{"compound": "Cu2BeSnS4", "space_group": "I-42m", "system": "Cu on Be's site", "method": "HSE06", "acceptor ionization energy (0/-) [eV]": 0.25, "acceptor level (0/-) below Ec [eV]": 0.91}
{"compound": "BaAg2MnS4", "space_group": "No. 23", "method": "r²SCAN", "Mn rms displacement from equilibrium along a, ⟨u_a²⟩^(1/2), at 298 K [Å]": 0.181, "square root of the b-axis mean-square displacement of Mn at 298 K [Å]": 0.106, "√⟨u_c²⟩ of Mn at 298 K [Å]": 0.112, "S rms displacement from equilibrium along a, ⟨u_a²⟩^(1/2), at 298 K [Å]": 0.120, "square root of the b-axis mean-square displacement of S at 298 K [Å]": 0.121, "√⟨u_c²⟩ of S at 298 K [Å]": 0.150}
{"compound": "SrTiOsO6", "space_group": "C2", "method": "r²SCAN", "effective electron mass in the b direction [m₀]": 6.2, "electron effective mass along a direction 11° from [100] [m₀]": 6.6, "conduction-band effective mass at 11° from the normal to the (001) plane [m₀]": 24}
{"compound": "Zr3Se4", "space_group": "No. 12", "method": "r²SCAN", "Fermi-level density of states [per eV per atom]": 0.43, "unenhanced Sommerfeld coefficient γ [mJ/(mol K²)]": 7.00}
{"compound": "ZrP2", "space_group": "No. 62", "method": "r2SCAN + SOC", "remark": "The undoped crystal's own electrons and holes change the coefficient by 10 μV/K or more up to 10²¹ per cm³ at 300 K, up to 10²¹ at 600 K and up to 10²¹ at 900 K, and the second set's often at heavier doping and lower temperature too. Those values, of which some even have their sign reversed, hang on the overlap, and on giving electrons and holes the same relaxation time. r2SCAN can close a real gap. HSE06 gives these bands no gap", "intrinsic thermopower at room temperature [uV/K]": -2, "intrinsic thermopower at 600 K [uV/K]": -8}
{"compound": "tetragonal rutile SnO2", "system": "neutral Sn vacancy, Sn-rich growth conditions", "method": "r²SCAN", "energy of formation with atoms fixed at their unrelaxed positions [eV]": 13.70, "change in net magnetic moment [Bohr magnetons]": 2}
{"compound": "Ni3Ir", "space_group": "Pm-3m", "method": "r²SCAN", "magnon stiffness [meV Å²]": 710, "exchange stiffness coefficient [pJ/m]": 21}
{"compound": "BiAsS3", "space_group": "Pnma", "system": "holes", "method": "r2SCAN + SOC", "remark": "The undoped crystal's own electrons and holes change the coefficient by 10 μV/K or more up to 10¹⁹ per cm³ at 900 K, and the second set's often at heavier doping and lower temperature too. Those values hang on the gap, and on giving electrons and holes the same relaxation time. r2SCAN usually makes a gap too narrow. HSE06 gives these bands a gap of 1.29 eV", "Seebeck coefficient at 900 K and a carrier concentration of 1e+18 cm⁻³ [uV/K]": 68}
{"compound": "Ac3Al2CrO9", "space_group": "No. 164", "method": "r2SCAN + SOC", "magnetic anisotropy energy density [MJ/m³]": 0.0049}
{"compound": "CaAgAu4", "space_group": "No. 216", "method": "r²SCAN", "Vzz(Au) [×10²¹ V/m²]": -28.7, "Au quadrupolar asymmetry parameter ηQ": 0.00, "modulus of the gold nuclear quadrupole coupling e²Qq/h [MHz]": 379, "highest NQR transition frequency for Au [MHz]": 190}
{"compound": "HgCd2Te3", "space_group": "Cc", "method": "r2SCAN+rVV10", "Vzz(Hg) [×10²¹ V/m²]": 0.37, "Hg quadrupolar asymmetry parameter ηQ": 0.11, "modulus of the mercury nuclear quadrupole coupling e²Qq/h [MHz]": 3.47, "highest NQR transition frequency for Hg [MHz]": 1.74}
{"compound": "Tb3CuSnS7", "space_group": "No. 173", "method": "r²SCAN", "remark": "signs depend on the cell's orientation", "d31 coefficient for second-harmonic generation [pm/V]": -2.75}